First-principles data

According to r2SCAN molecular dynamics, the recoil ejection of F from the surface of fluorinated monoclinic HfO2(001), with 7.6 bridging F per nm², then modified (added HF: 0.9 per nm²) (kick along the outward normal to the F atom, which has 1 F-Hf bond to the surface and is outermost, 1.06 nm² cell at 0 K, one trajectory after a recoil of 8.155 eV) (remark: the fragment may still share charge with the slab where its flight was stopped) has a restoring force on F at 58.06 fs of 0.41 eV/Å.